[PBEsol] NaLi2YSb2 in P-3m1: elastic tensor component C33 = 66.83 GPa, elastic tensor component C44 = 38.78 GPa, ν_VRH = 0.172, vL (polycrystal) = 4.411 km s⁻¹, transverse acoustic velocity vT in polycrystalline form = 2.777 km s⁻¹, θD from elastic constants = 324.3 K
[PBEsol] tetragonal W₂Ru₂CuAl₃ in P4mm: atomic volume = 14.4 Å3/atom
[r²SCAN] ZrHfZn in I4mm, on the lattice of ZrTiZn: lowest ω_opt(Γ) (< 0 if imaginary) = 149.0 1/cm
[HSE06] L12 TiPd3 in Pm-3m, +1.5% biaxial strain in the (111) plane, other dimensions held: lowest ω_opt(Γ) (< 0 if imaginary) = 101.8 1/cm
[PBEsol] tetragonal MgAg₂GeS₄ in P-42m: CBM effective mass = 0.30 mₑ
[sX-LDA] orthorhombic Zn₂InNO₂ in Cmc2₁, keeping the Zn₂GaNO₂ lattice: calculated min. direct gap = 1.841 eV
[MACE-MPA-0 (machine-learned potential)] monoclinic Pb₂Ge₃C in Cm, under 2 GPa pressure: lowest ω_opt(Γ) (< 0 if imaginary) = 41.72 1/cm
[HSE06] hexagonal ScTi₂B₆ in P6/mmm, keeping the ScV₂B₆ lattice: calculated bandgap energy = 0.00 eV
[HSE06] triclinic MgZrPbO₅ in P-1: calculated min. direct gap = 3.136 eV
[HSE06] orthorhombic NbPt₂ in Immm, (001)-plane biaxial strain: +1.6%, cell clamped out of plane (remark: without LO-TO splitting): highest phonon wavenumber at q = 0 (without LO–TO splitting) = 180 1/cm
[r²SCAN] chalcopyrite magnesium silicon arsenide in I-42d, (110)-plane biaxial strain: -3%, cell clamped out of plane: nearest-neighbor distance averaged over all atoms = 2.375 Å, minimum first-shell distance around As = 2.316 Å, maximum distance from As to its first-shell neighbors = 2.566 Å
[MACE-MPA-0 (machine-learned potential)] monoclinic ordered Hf₀.₅Zr₀.₅V₅ in C2/m (remark: without LO-TO splitting): highest phonon wavenumber at q = 0 (without LO–TO splitting) = 250 1/cm